## hexafluorobutadiene adsorbed on bare MgO(100), coverage 0.71 per nm², intact
r2SCAN+rVV10 results
remark: at best metastable, as a reacted form is lower in r2SCAN+rVV10
shortest bond from adsorbate C to surface Mg: 2.45 Å
shortest bond from adsorbate F to surface Mg: 2.08 Å
shortest bond from adsorbate C to surface O: 1.35 Å
maximum change in C–F bond length upon adsorption: 0.168 Å
largest Δr(C–C) upon adsorption: 0.131 Å